According to PET-OMat-S (machine-learned potential), TaCr2C (No. 65) has a V/N of 12.0 Å3/atom.
At the rev-vdW-DF2 level, As2SSe2 (No. 166) shows a V/N of 22.2 Å3/atom.